Simulation summary

compound, symmetry, system, functional, remark, theoretical electronic band gap [eV]
InSbS3, Pmn21, on the lattice of BiSbS3, r²SCAN+D3(BJ), "doubtful: a control may not isolate what it is meant to, or may not be quite as described", 0.99